Computed values

BaCuAgSb2 (P4/nmm) by r2SCAN+rVV10 -> unscreened plasma frequency 4.20 eV, root-mean-square Fermi velocity 6.96 ×10⁵ m/s, figure of merit ρ_0λ 21.2 ×10⁻¹⁶ Ω m², ω_p,min 2.33 eV, maximum Drude plasma frequency 4.87 eV, product of resistivity and electron mean free path along the most favourable axis 16.0 ×10⁻¹⁶ Ω m²
MgAl3 (Pm-3m) by r2SCAN meta-GGA -> unscreened plasma frequency 9.84 eV, root-mean-square Fermi velocity 13.7 ×10⁵ m/s, figure of merit ρ_0λ 7.22 ×10⁻¹⁶ Ω m²
Y7Rh2Se2 (Imm2) by r2SCAN meta-GGA -> unscreened plasma frequency 1.44 eV, root-mean-square Fermi velocity 1.92 ×10⁵ m/s, figure of merit ρ_0λ 50.7 ×10⁻¹⁶ Ω m², ω_p,min 0.85 eV, maximum Drude plasma frequency 2.04 eV, product of resistivity and electron mean free path along the most favourable axis 28.2 ×10⁻¹⁶ Ω m²
Co3MnTe4 (P-43m, No. 215) by r2SCAN meta-GGA -> unscreened plasma frequency 0.55 eV, root-mean-square Fermi velocity 1.40 ×10⁵ m/s, figure of merit ρ_0λ 273 ×10⁻¹⁶ Ω m²
MoMnRh2 (I4/mmm, No. 139) by r2SCAN meta-GGA -> unscreened plasma frequency 4.54 eV, root-mean-square Fermi velocity 3.70 ×10⁵ m/s, figure of merit ρ_0λ 9.85 ×10⁻¹⁶ Ω m², ω_p,min 3.85 eV, maximum Drude plasma frequency 4.85 eV, product of resistivity and electron mean free path along the most favourable axis 8.83 ×10⁻¹⁶ Ω m²
AgGaAl4 (P2_1/m, No. 11) by r2SCAN meta-GGA -> unscreened plasma frequency 8.13 eV, root-mean-square Fermi velocity 10.8 ×10⁵ m/s, figure of merit ρ_0λ 8.70 ×10⁻¹⁶ Ω m², ω_p,min 7.55 eV, maximum Drude plasma frequency 8.46 eV, product of resistivity and electron mean free path along the most favourable axis 8.07 ×10⁻¹⁶ Ω m²
Fe6GeSi (P4/mmm, No. 123) by r2SCAN meta-GGA -> unscreened plasma frequency 5.25 eV, root-mean-square Fermi velocity 5.70 ×10⁵ m/s, figure of merit ρ_0λ 11.1 ×10⁻¹⁶ Ω m², ω_p,min 5.23 eV, maximum Drude plasma frequency 5.26 eV, product of resistivity and electron mean free path along the most favourable axis 11.0 ×10⁻¹⁶ Ω m²
Y3IrSi3 (C2/m) by r2SCAN meta-GGA -> unscreened plasma frequency 2.13 eV, root-mean-square Fermi velocity 2.69 ×10⁵ m/s, figure of merit ρ_0λ 31.0 ×10⁻¹⁶ Ω m², ω_p,min 1.89 eV, maximum Drude plasma frequency 2.41 eV, product of resistivity and electron mean free path along the most favourable axis 24.2 ×10⁻¹⁶ Ω m²
HfZr3 (P6_3/mmc, No. 194) by r2SCAN meta-GGA -> unscreened plasma frequency 3.88 eV, root-mean-square Fermi velocity 4.47 ×10⁵ m/s, figure of merit ρ_0λ 15.5 ×10⁻¹⁶ Ω m², ω_p,min 3.82 eV, maximum Drude plasma frequency 4.00 eV, product of resistivity and electron mean free path along the most favourable axis 13.2 ×10⁻¹⁶ Ω m²
Rb7Au5H2 (Immm, No. 71) by r2SCAN meta-GGA -> unscreened plasma frequency 2.02 eV, root-mean-square Fermi velocity 4.16 ×10⁵ m/s, figure of merit ρ_0λ 52.3 ×10⁻¹⁶ Ω m², ω_p,min 1.17 eV, maximum Drude plasma frequency 2.65 eV, product of resistivity and electron mean free path along the most favourable axis 30.9 ×10⁻¹⁶ Ω m²
W3Mo5 (Pmm2, No. 25) by r2SCAN meta-GGA -> unscreened plasma frequency 7.73 eV, root-mean-square Fermi velocity 8.63 ×10⁵ m/s, figure of merit ρ_0λ 7.49 ×10⁻¹⁶ Ω m², ω_p,min 7.67 eV, maximum Drude plasma frequency 7.84 eV, product of resistivity and electron mean free path along the most favourable axis 7.24 ×10⁻¹⁶ Ω m²
SnVSe4 (C2/m, No. 12) by r2SCAN+rVV10 -> unscreened plasma frequency 1.76 eV, root-mean-square Fermi velocity 2.23 ×10⁵ m/s, figure of merit ρ_0λ 39.8 ×10⁻¹⁶ Ω m², ω_p,min 0.91 eV, maximum Drude plasma frequency 2.34 eV, product of resistivity and electron mean free path along the most favourable axis 24.2 ×10⁻¹⁶ Ω m²
SrNiGa (C2/m) by r2SCAN meta-GGA -> unscreened plasma frequency 3.75 eV, root-mean-square Fermi velocity 4.31 ×10⁵ m/s, figure of merit ρ_0λ 16.2 ×10⁻¹⁶ Ω m², ω_p,min 2.61 eV, maximum Drude plasma frequency 4.80 eV, product of resistivity and electron mean free path along the most favourable axis 10.9 ×10⁻¹⁶ Ω m²
Ta2NbB6 (P6/mmm) by r2SCAN meta-GGA -> unscreened plasma frequency 8.56 eV, root-mean-square Fermi velocity 8.98 ×10⁵ m/s, figure of merit ρ_0λ 6.29 ×10⁻¹⁶ Ω m², ω_p,min 8.46 eV, maximum Drude plasma frequency 8.75 eV, product of resistivity and electron mean free path along the most favourable axis 6.16 ×10⁻¹⁶ Ω m²
Sc2Zr2BiSb (I4mm) by r2SCAN meta-GGA -> unscreened plasma frequency 3.28 eV, root-mean-square Fermi velocity 3.05 ×10⁵ m/s, figure of merit ρ_0λ 15.3 ×10⁻¹⁶ Ω m², ω_p,min 2.46 eV, maximum Drude plasma frequency 3.63 eV, product of resistivity and electron mean free path along the most favourable axis 12.3 ×10⁻¹⁶ Ω m²
La2PdGe3 (Imm2, No. 44) by r2SCAN meta-GGA -> unscreened plasma frequency 3.05 eV, root-mean-square Fermi velocity 4.67 ×10⁵ m/s, figure of merit ρ_0λ 27.5 ×10⁻¹⁶ Ω m², ω_p,min 2.90 eV, maximum Drude plasma frequency 3.13 eV, product of resistivity and electron mean free path along the most favourable axis 25.7 ×10⁻¹⁶ Ω m²